Calculated properties

TaOCl(OH)3(H2O)- + Cl- + H+ = TaCl2(OH)4- + H2O (aqueous)
functional: ωB97M-V/SMD//B3LYP-D4 with 12 explicit outer waters plus a DLPNO-CCSD(T) correction found without them
remark: not checked against measurements, and ωB97M-V/SMD's mean absolute error on binding constants is 1.8 log units
log Keq at 25 °C: -3.8

reaction [Hf(OH)4(H2O)2] + Br⁻ + H⁺ ⇌ [HfBr(OH)3(H2O)2] + H2O in aqueous solution
functional: DLPNO-CCSD(T)/CBS//B3LYP-D4 plus ωB97M-V/SMD solvation with no outer waters and a literature proton hydration energy
remark: not checked against measurements, and ωB97M-V/SMD's mean absolute error on binding constants is 8.1 log units
log Keq at 25 °C: 8.2

SbCl2(OH)2- + Cl- + H+ = SbCl3(OH)- + H2O (aqueous)
functional: r2SCAN-D4/SMD//B3LYP-D4 with 12 explicit outer waters
remark: not checked against measurements, and ωB97M-V/SMD's mean absolute error on binding constants is 1.8 log units
log Keq at 25 °C: -0.1

formation of [SiF3(OH)(H2O)] from [SiF2(OH)2] and HF in aqueous solution
functional: ωB97M-V/SMD//B3LYP-D4 with no outer waters
remark: not checked against measurements, and ωB97M-V/SMD's mean absolute error on binding constants is 8.1 log units
log Keq at 25 °C: 1.3
standard Gibbs free energy of reaction at 25 °C: -7.2 kJ/mol

aqueous ligand exchange reaction [Hf(OH)6]²⁻ + H3PO4 → [Hf(HPO4)(OH)4(H2O)]²⁻ + H2O, ligand, in any protonation state: phosphate
functional: LC-ωPBE-D3(BJ)/SMD//B3LYP-D4 with no outer waters
remark: not checked against measurements, and ωB97M-V/SMD's mean absolute error on binding constants is 8.1 log units
log Keq at 25 °C: 22.8

reaction of [Hf(OH)2(H2O)6]²⁺ with C6H8O7 in water to give [Hf(C6H6O7)(H2O)5]²⁺ and 3 H2O, ligand, in any protonation state: citrate
functional: ωB97M-V/SMD//B3LYP-D4 with no outer waters
remark: not checked against measurements, and ωB97M-V/SMD's mean absolute error on binding constants is 8.1 log units
log Keq at 25 °C: 11.1
standard Gibbs free energy of reaction at 25 °C: -63.6 kJ/mol

the aqueous equilibrium [SnCl(OH)3(H2O)2] + Cl⁻ + H⁺ ⇌ [SnCl2(OH)2(H2O)2] + H2O
functional: PBE0-D3(BJ)/SMD//B3LYP-D4 with no outer waters and a literature proton hydration energy
remark: not checked against measurements, and ωB97M-V/SMD's mean absolute error on binding constants is 8.1 log units
log Keq at 25 °C: 10.6

the aqueous equilibrium [TaO(OH)3(H2O)2] + C3H7NO2 ⇌ [Ta(C3H7NO2)(OH)5] + H2O, ligand, in any protonation state: β-alaninate
functional: r2SCAN-D4/SMD//B3LYP-D4 with 12 explicit outer waters
remark: not checked against measurements, and ωB97M-V/SMD's mean absolute error on binding constants is 1.8 log units
log Keq at 25 °C: 2.0

the aqueous equilibrium [Hf(OH)4(H2O)2] + C3H6O3 ⇌ [Hf(C3H4O3)(OH)2(H2O)3] + H2O, ligand, in any protonation state: L-lactate
functional: ωB97M-V/SMD//B3LYP-D4 with 12 explicit outer waters
remark: not checked against measurements, and ωB97M-V/SMD's mean absolute error on binding constants is 1.8 log units
log Keq at 25 °C: 9.7
standard Gibbs free energy of reaction at 25 °C: -55.2 kJ/mol

aqueous ligand exchange reaction [MoO3F2(H2O)]²⁻ + HF → [MoO2F3(OH)]²⁻ + H2O
functional: ωB97M-V/C-PCM//B3LYP-D4 with no outer waters
remark: not checked against measurements, and ωB97M-V/SMD's mean absolute error on binding constants is 8.1 log units
log Keq at 25 °C: 10.3

the aqueous equilibrium [WO4]²⁻ + C6H6O2 ⇌ [WO3(C6H4O2)(H2O)]²⁻, ligand, in any protonation state: catecholate
functional: ωB97M-V/SMD//B3LYP-D4 with 12 explicit outer waters
remark: not checked against measurements, and ωB97M-V/SMD's mean absolute error on binding constants is 1.8 log units
log Keq at 25 °C: 4.4
standard Gibbs free energy of reaction at 25 °C: -24.9 kJ/mol

reaction of [RuOF3(OH)(H2O)] with HF in water to give [RuOF4(H2O)] and H2O
functional: ωB97M-V/C-PCM//B3LYP-D4 with no outer waters
remark: not checked against measurements, and ωB97M-V/SMD's mean absolute error on binding constants is 8.1 log units
log Keq at 25 °C: -7.1

reaction [PtCl3(OH)(H2O)2] + Cl⁻ + H⁺ ⇌ [PtCl4(H2O)2] + H2O in aqueous solution
functional: ωB97M-V/C-PCM//B3LYP-D4 with no outer waters and a literature proton hydration energy
remark: not checked against measurements, and ωB97M-V/SMD's mean absolute error on binding constants is 8.1 log units
log Keq at 25 °C: 5.0

aqueous equilibrium [CrO3F]⁻ + HF ⇌ [CrO2F2(OH)]⁻
functional: DLPNO-CCSD(T)/CBS//B3LYP-D4 plus ωB97M-V/SMD solvation with no outer waters
remark: not checked against measurements, and ωB97M-V/SMD's mean absolute error on binding constants is 8.1 log units; a large T1 diagnostic
log Keq at 25 °C: -13.3

reaction of [Si(OH)4] with C6H6O2 in water to give [Si(C6H5O2)(OH)3] and H2O, ligand, in any protonation state: catecholate
functional: ωB97M-V/SMD//B3LYP-D4 with 12 explicit outer waters plus a DLPNO-CCSD(T) correction found without them
remark: not checked against measurements, and ωB97M-V/SMD's mean absolute error on binding constants is 1.8 log units
log Keq at 25 °C: -3.4

reaction of [VOF3(HF)(H2O)] with HF in water to give [VF5(H2O)] and H2O
functional: ωB97M-V/SMD//B3LYP-D4 with no outer waters
remark: not checked against measurements, and ωB97M-V/SMD's mean absolute error on binding constants is 8.1 log units
log Keq at 25 °C: -14.5
standard Gibbs free energy of reaction at 25 °C: 82.7 kJ/mol

the aqueous equilibrium [VO2(H2O)4]⁺ + C2H2O4 ⇌ [VO(C2HO4)(OH)(H2O)2]⁺ + 2 H2O, ligand, in any protonation state: oxalate
functional: PBE0-D3(BJ)/SMD//B3LYP-D4 with no outer waters
remark: not checked against measurements, and ωB97M-V/SMD's mean absolute error on binding constants is 8.1 log units
log Keq at 25 °C: -0.5

formation of [PtCl6]²⁻ from [PtCl5(OH)]²⁻, Cl⁻ and H⁺ in aqueous solution with release of H2O
functional: ωB97M-V/SMD//B3LYP-D4 with 12 explicit outer waters plus a DLPNO-CCSD(T) correction found without them
remark: not checked against measurements, and ωB97M-V/SMD's mean absolute error on binding constants is 1.8 log units
log Keq at 25 °C: 6.8

reaction of [VO(O2)(OH)2]⁻ with H2O2 in water to give [VO(O2)2(H2O)]⁻ and H2O, ligand, in any protonation state: peroxide
functional: ωB97M-V/SMD//B3LYP-D4 with 12 explicit outer waters
remark: not checked against measurements, and ωB97M-V/SMD's mean absolute error on binding constants is 1.8 log units
log Keq at 25 °C: 9.9
standard Gibbs free energy of reaction at 25 °C: -56.7 kJ/mol

[NbO(OH)3(H2O)2](aq) + HSO4⁻(aq) + H⁺(aq) ⇌ [Nb(SO4)(OH)3(H2O)2](aq) + H2O, ligand, in any protonation state: sulfate
functional: DLPNO-CCSD(T)/CBS//B3LYP-D4 plus ωB97M-V/SMD solvation with no outer waters and a literature proton hydration energy
remark: not checked against measurements, and ωB97M-V/SMD's mean absolute error on binding constants is 8.1 log units
log Keq at 25 °C: -1.5

reaction of [MoO2(O2)(H2O)2] with H2O2 in water to give [MoO(O2)2(H2O)2] and H2O, ligand, in any protonation state: peroxide
functional: ωB97M-V/SMD//B3LYP-D4 with no outer waters
remark: not checked against measurements, and ωB97M-V/SMD's mean absolute error on binding constants is 8.1 log units
log Keq at 25 °C: 6.5
standard Gibbs free energy of reaction at 25 °C: -37.3 kJ/mol

[VO2(H2O)4]⁺(aq) + H3PO4(aq) ⇌ [VO2(H3PO4)(H2O)3]⁺(aq) + H2O, ligand, in any protonation state: phosphate
functional: r2SCAN-D4/SMD//B3LYP-D4 with 12 explicit outer waters
remark: not checked against measurements, and ωB97M-V/SMD's mean absolute error on binding constants is 1.8 log units; a species often fell apart among outer waters
log Keq at 25 °C: -4.1

aqueous equilibrium [WO3(OH)]⁻ + C2H2O4 ⇌ [WO2(C2O4)(OH)(H2O)]⁻, ligand, in any protonation state: oxalate
functional: ωB97M-V/C-PCM//B3LYP-D4 with no outer waters
remark: not checked against measurements, and ωB97M-V/SMD's mean absolute error on binding constants is 8.1 log units
log Keq at 25 °C: 13.2

the aqueous equilibrium [Ti(OH)4(H2O)2] + H2PO2⁻ + H⁺ ⇌ [Ti(H2PO2)(OH)3(H2O)2] + H2O, ligand, in any protonation state: hypophosphite
functional: ωB97M-V/SMD//B3LYP-D4 with 12 explicit outer waters
remark: not checked against measurements, and ωB97M-V/SMD's mean absolute error on binding constants is 1.8 log units
log Keq at 25 °C: 9.5
standard Gibbs free energy of reaction at 25 °C: -54.2 kJ/mol